crystal; method; result
monoclinic ZnSiO3(100) on top of rhombohedral ZnTiO3(0001); r²SCAN+rVV10; potential step due to the interface dipole -0.43 eV
trigonal IrGe4(0001) on top of monoclinic HgCdO2(100); r²SCAN+rVV10; potential step due to the interface dipole -0.39 eV
cubic SiGe(110) on top of tetragonal ZnSnP2(110); r²SCAN+rVV10; interface dipole barrier 0.10 eV
bilayer with Bi2Te2S on top of In2Se3-tet; r²SCAN+rVV10; interface dipole barrier -0.03 eV
cubic HfW2(111) on top of rhombohedral Sb2TeSe2(0001); r²SCAN+rVV10; potential step due to the interface dipole -0.97 eV
bilayer with WTe2 on top of PbI2; r²SCAN+rVV10; interface dipole barrier 0.019 eV
tetragonal TeO2(101) on top of cubic ThNiSn(100); r²SCAN+rVV10; potential step due to the interface dipole 0.19 eV
tetragonal NbAs(001) on top of cubic BAs(110); r²SCAN+rVV10; potential step due to the interface dipole -0.69 eV
bilayer with MgAl2S4 on top of Bi2Te2S; r²SCAN+rVV10; interface dipole barrier -0.08 eV
bilayer with MoSeS on top of BiTeCl; r²SCAN+rVV10; interface dipole barrier 0.017 eV
hexagonal MgB2(10-10) on top of tetragonal BaAu2O4(112); r²SCAN+rVV10; potential step due to the interface dipole -1.36 eV
bilayer with BiOBr on top of Bi2Te3; r²SCAN+rVV10; interface dipole barrier -0.043 eV
P63/m Ba4Ta2O9(0001) on R3m Sb2TeSe2(0001); r²SCAN+rVV10; potential step due to the interface dipole -0.54 eV
tetragonal BaTiO3(110) on top of cubic CdTe(110); r²SCAN+rVV10; potential step due to the interface dipole -0.57 eV
Pa-3 PdSb2(111) on R-3c FeBO3(0001); r²SCAN+rVV10; potential step due to the interface dipole -1.69 eV
Cmm2 V2MoO8(010) on Imma Zn2SnO4(001) [spinel (100)]; r²SCAN+rVV10; potential step due to the interface dipole 1.84 eV
cubic Bi2Sn2O7(110) on top of cubic BeSe(110); r²SCAN+rVV10; potential step due to the interface dipole -1.12 eV
I-4 Cu2ZnGeTe4(001) on P63mc InN(11-20); r²SCAN+rVV10; potential step due to the interface dipole 0.12 eV
P-4m2 Si3Ge(112) [diamond structure (110)] on I-42d CuAlS2(110); r²SCAN+rVV10; interface dipole barrier 0.20 eV
I41/amd Sn(101) on P-3m1 AgScSe2(10-10); r²SCAN+rVV10; potential step due to the interface dipole -1.37 eV
orthorhombic NiB(110) on top of orthorhombic Sb2Se3(100); r²SCAN+rVV10; potential step due to the interface dipole 0.42 eV
tetragonal NbAs(001) on top of cubic PtP2(100); r²SCAN+rVV10; potential step due to the interface dipole -0.85 eV
tetragonal AgInSe2(110) on top of rhombohedral Sb2TeSe2(0001); r²SCAN+rVV10; potential step due to the interface dipole 0.28 eV
orthorhombic Pd2B(110) on top of rhombohedral CuRhO2(10-14); r²SCAN+rVV10; potential step due to the interface dipole -1.53 eV